First-principles data

RPBE predicts that a single Mn adatom at a type-A step edge (square microfacet) of Ni(111) (remark: the same calculation in r2SCAN+rVV10 missed its lab check on metal adatoms) has an adsorption energy at the step's foot, from the free atom (negative if bound) of -3.583 eV.
r²SCAN-D4//ωB97X-D3(BJ) predicts that the gas-phase protolysis Ti(N(CH3)2)4 + CH3CH(CH3)OH → Ti(CH3CH(CH3)O)(N(CH3)2)3 + HN(CH3)2 (remark: the same calculation in ωB97M-V missed its lab check on transition metals' reaction enthalpies) has a reaction enthalpy at 298 K of -67.3 kJ/mol.
ωB97X-D3(BJ) gives the reaction of BCl2CH3 with HCl to form BCl3 and CH4 in the gas phase an activation entropy at 298 K and 1 bar (from separated reactants, singlet path) of -151.1 J/(mol K) and a zero-point contribution to the activation enthalpy (from separated reactants, singlet path) of 1.4 kJ/mol.
HSE06 on r²SCAN geometries predicts that an O atom (bonded to 1 In, 1 Ga and 1 Zn; to 2 In, 1 Ga and 1 Zn without the defect; 3.77 Å from the defect) at interstitial H (charge -1; as a hydroxyl; nearest metals In at 2.4 Å, In at 2.7 Å, In at 2.7 Å, In at 3.0 Å and Ga at 3.2 Å) in amorphous In-Ga-Zn oxide (In:Ga:Zn = 3:1:1) (remark: such values missed their lab check; a learned potential made the glass; the structure isn't a minimum in HSE06; it may ionize in a larger cell; metals trap two of the electrons, and in HSE06 such forms are almost never as stable as charge +1; the sign means little, as η is near 1) has a quadrupole coupling C_Q of ¹⁷O of -4.56 MHz.
PBEsol on HSE06 geometries gives a nearest-neighbor C_N–O_N pair in 2H-aluminium nitride (charge +1, spin 1/2, about C1 symmetry, nucleus: O with 4 Al at 1.93 to 1.96 Å, part of the defect, 3.13 Å from the atom with the most spin) (remark: the sign means little, as η is near 1) a quadrupole coupling eQVzz/h of ¹⁷O of -0.45 MHz.
r²SCAN ΔSCF predicts that an O atom (neighbours In at 2.17 Å (which has 5 O), In at 2.27 Å (5 O), In at 2.28 Å (6 O), In at 2.39 Å (5 O); 2.44 Å from the defect) at interstitial H (charge -1; as H on metal; nearest metals In at 1.8 Å, In at 2.1 Å, In at 2.8 Å, In at 2.9 Å and In at 3.5 Å) in amorphous In-Ga oxide (In:Ga = 3:1) (remark: not checked against measurements; a learned potential made the glass; usually not the lowest form at this charge; without the cell's charged background, about 0.2 eV higher per unit of positive charge) has a core-level O 1s binding-energy shift (relative to its element's mean in the defect-free film) of -0.34 eV.
rev-vdW-DF2 gives the band of the Ir-H stretch of IrH bonded to 9 Ir (one mode per cell) at the reacting site before the step Cl* + H* → HCl (earlier: HCl dissociates at a bond to H) on bare Ir(111) (1.0 nm² cell) a mean length of the stretching bonds of 1.607 Å.
PBEsol ΔSCF on r²SCAN+rVV10 geometries predicts that a surface F atom (bonded to 2 Hf; 0.3 Å below the adsorbate-free surface's top heavy atom; one of 2 alike) beside intact adsorbed MgCp2 on fluorinated m-HfO2(-111) at a coverage of 18.3 F atoms nm⁻² (surface coverage 0.76 nm⁻²) (remark: its lab check passed, but had no case like this; the surface is metastable, as it has a lower form; partly dissociated, with a bond stretched by over 18%; a bond of the surface opens) has a core-level F 1s binding energy (from the vacuum level of the adsorbate-free surface, calibrated to one measured line) of 691.97 eV.
r²SCAN ΔSCF on HSE06 geometries gives an O atom (bonded to 2 Al at 1.85 to 1.98 Å and 2 Zn at 2.03 to 2.05 Å; 2.2 Å from the defect's centre; 0.3 Å into the amorphous Al2O3 from the interface) at an O vacancy (charge +2; 0.1 Å into the amorphous Al2O3 from the interface) in a stack of amorphous Al2O3 on amorphous InGaZn4O7 (remark: atoms' shifts narrowly missed their lab check; one small model of the interface; includes a wider rearrangement of the stack) a core-level O 1s binding-energy shift (relative to the same atom without the defect) of 0.95 eV.
HSE06 on r²SCAN geometries gives an O atom (neighbours Ga at 1.94 Å (which has 4 O), Zn at 1.97 Å (4 O), Zn at 2.06 Å (4 O), Zn at 2.13 Å (4 O); 2.93 Å from the defect) at an O vacancy holding one H (charge +1; as H on metal; the missing O was bonded to 1 Ga and 2 Zn; nearest metals Ga at 1.8 Å, Zn at 2.1 Å, Zn at 2.8 Å, Zn at 3.2 Å and Zn at 3.3 Å) in amorphous In-Ga-Zn oxide (In:Ga:Zn = 1:1:4) (remark: such values missed their lab check; a learned potential made the glass) a quadrupole coupling C_Q of ¹⁷O of 2.75 MHz and a field-gradient asymmetry η of 0.47.
RPBE ΔSCF on r²SCAN+rVV10 geometries gives a C atom (in C5H4; bonded to 2 C, and to 3 Ru of the surface) of the adsorbed product of the step C5H5* → C5H4* + H* (earlier: Cp is adsorbed alone) on bare Ru(0001) (coverage 0.99 per nm²) (remark: not checked against measurements; the product may have lower forms) a core-level C 1s binding-energy shift (relative to C bonded to H and 2 C in gaseous CpH, C-C 1.35 to 1.46 Å, after adding the adsorbate-free surface's work function) of -1.59 eV.
r²SCAN+rVV10 gives aluminum and hydrogen co-doped monoclinic ZrO2 (P21/c) with cation-site and anion-site dopant fractions of 6.25% and 3.12% respectively (zero external stress, random alloy modelled by one Zr30Al2O62H2 SQS) a mean Bader charge of Al of 2.59 e, a mean Bader charge of Zr of 2.67 e, a mean Bader charge of O of -1.36 e and a mean Bader charge of H of -0.60 e.
PBEsol on r²SCAN geometries gives one impact of a neutral 25 eV Ar atom on chlorine-terminated germanium (100) in the 2×1 reconstruction (one Cl at each end of every dimer) (along the surface normal, aimed 0.1 Å off the outermost atom (Cl), line of flight 0.10 Å from Cl located 2.0 Å above the top and 0.69 Å from Ge at the top, substrate at 0 K, at maximum projectile force) (remark: not checked against measurements; one trajectory, not a mean) a potential energy (relative to the slab at rest and the projectile far away) of 13.34 eV.
RPBE//r²SCAN+rVV10 gives the reaction C2H5* → C2H5(g) (desorption of a radical) at a surface As atom on otherwise clean AlAs(001)-c(4×4)β (a neighbouring As bears nothing, the dimer is the middle one of its block, 1.28 nm² cell) (remark: not checked against measurements) a desorption energy of 0.72 eV.
RPBE ΔSCF on r²SCAN+rVV10 geometries predicts that a surface W atom (bonded to 10 W, and to 2 C of the adsorbate; 0.1 Å above the adsorbate-free surface's top heavy atom) beside intact adsorbed Mo(C6H6)2 on bare W(110) (coverage 0.88 per nm²) (remark: its lab check passed, but had no case like this; partly dissociated, with a bond stretched by over 18%) has a core-level W 4f7/2 binding energy (from the Fermi level, calibrated to one measured line) of 31.13 eV and a core-level W 4f7/2 binding-energy shift (relative to the substrate's own line) of -0.26 eV.
r²SCAN+rVV10 predicts that Ruddlesden-Popper Sr5Ti4O13 with 1 La for Sr and 1 Al for Ti in 2 formula units (lowest arrangement found, stress-free, space group C2, the ideal Ruddlesden-Popper cell's axes a ≤ b) (remark: not checked against measurements) has a lattice constant a of 3.874 Å, a lattice constant b of 3.875 Å, a lattice constant c of 35.852 Å, a volume per formula unit of 269.08 Å³ and a mean bond angle at the anions that join octahedra of 175.3 degrees.
PBEsol ΔSCF on r²SCAN+rVV10 geometries predicts that a C atom (in C2H6Al; bonded to 3 H and Al, and to Cu of the surface) of the adsorbed product of the step AlMe3 → AlMe2* + Me* on uncovered (110) face of copper (surface coverage 0.93 nm⁻²) (remark: its lab check passed, but had no case like this; the product may have lower forms) has a core-level C 1s binding energy (from the Fermi level, calibrated to one measured line) of 283.76 eV.
B2GP-PLYP-D3(BJ)//ωB97X-D3(BJ) predicts that the gas-phase ion-pair formation e⁻ + RhCp(CO)(thf) → Rh(CO)(thf)⁺ + Cp⁻ + e⁻ (thf: tetrahydrofuran) (remark: not checked against measurements; a ground state's spin is unsure) has a thermochemical threshold energy at 0 K of 8.10 eV.
HSE06 on r²SCAN geometries gives an O atom (bonded to 3 Ga; 2.73 Å from the defect) at an O vacancy (charge 0; the missing O was bonded to 3 Ga; nearest metals Ga at 1.4 Å, Ga at 1.5 Å, Ga at 2.3 Å, Ga at 3.3 Å and Ga at 3.3 Å) in amorphous Ga2O3 (a-Ga2O3) (remark: such values missed their lab check; a learned potential made the glass) a quadrupole coupling C_Q of ¹⁷O of 6.54 MHz.
rev-vdW-DF2 predicts that an ordered monolayer of the carboxylic acid C7H6O2 (R-COOH → RCOO* + H*, R = phenyl, H* on a surface anion) on bare (100)-oriented MgO surface (molecular coverage 3.25 nm⁻², 2 per periodic cell) (remark: this kind of calculation missed its lab check) has a monolayer thickness (from the uncoated surface's top atom to the molecules', not counting H) of 5.8 Å.
HISS predicts that interstitial hydrogen in amorphous indium tin oxide (In:Sn = 5:1) (sample-averaged, Fermi level at the conduction band minimum (n-type limit), ½H2 reference) (remark: a learned potential made the glass; not checked against measurements) has a formation energy at the most stable site (charge +1) of -1.48 eV and a formation energy at the most stable site (charge -1, counting only the hydride at -1) of 0.68 eV.
rev-vdW-DF2//r²SCAN+rVV10 predicts that the etch reaction FeCl2(s) + Hhfac(g) → FeCl(hfac)(g) + HCl(g) of periodic bulk crystal of FeCl2 (C2/m) (remark: only r2SCAN+rVV10 has a lab check's verdict) has an overall reaction energy per atom removed of 1.50 eV.
PBEsol predicts that the band of the antisymmetric deformation of CH3 bonded to Si (2 modes per cell) at the reacting site after the step SiH3CH3(g) → SiH2CH3* + H* (at the two atoms of one dimer (bare Si and bare Si)) on silicon (001) (clean, 2x1 reconstruction) (supercell cross-section 2.4 nm²) (remark: not checked against measurements; the product may have lower forms) has an infrared intensity (per cell, field normal to the surface) of 3.5 km/mol.
DD-PBE0 on HSE06 geometries gives a nearest-neighbor As_Si–Mg_Si pair in 4H-carborundum (4H polytype, charge 0, spin 1/2, on the quasi-cubic site of Si and the quasi-cubic site of Si, about C1 symmetry, nucleus: C with 4 Si at 1.88 to 1.90 Å, 2.87 Å from the atom with the most spin, the lower in isotropic coupling's size of 2 such) an isotropic ¹³C hyperfine coupling a of 14.6 MHz, an axial ¹³C hyperfine coupling b (A∥ = a + 2b) of 6.86 MHz and a net spin on the atom (in its Voronoi cell) of 0.062 electrons.